First-principles data

## [Cu(NH3)3(H2O)3]3+ (solvent: water), geometry: octahedral, multiplicity: 1
B3LYP-D4/C-PCM with 12 explicit outer waters results
mean bond length from Cu to ammonia: 1.913 Å
mean bond length from Cu to water: 2.316 Å
number of hydrogen bonds donated to the outer waters: 13
number of hydrogen bonds accepted from the outer waters: 2